[PBEsol+DMFT] ScRhPt2 in C2/m: calculated E_g = 0.00 eV
[HISS] Mn5Fe7Co2Ge2 in Pm: calculated E_g = 0.00 eV
[hybrid DFT (HSE06)] BeCd4Te5 in Imm2: calculated E_g = 1.79 eV
[HSE06+D3] NbS2Br2 in C2/m, #12: calculated E_g = 2.45 eV
[hybrid DFT (HSE06)] Ta-W-Mo compound TaW4Mo5 in P4/mmm, #123, (110) slab, slab thickness = 8.9 Å: calculated E_g = 0.00 eV
[DFT (LDA)] Au4Ag3Sn2 in C2/m, (100) surface, 4.4 Å film: calculated E_g = 0.00 eV
[HSEsol] Pd-Au-Al compound Pd5AuAl6 in P2/m, #10: calculated E_g = 0.00 eV
[hybrid DFT (HSE06)] RhNiCu2 in I-4m2: calculated E_g = 0.00 eV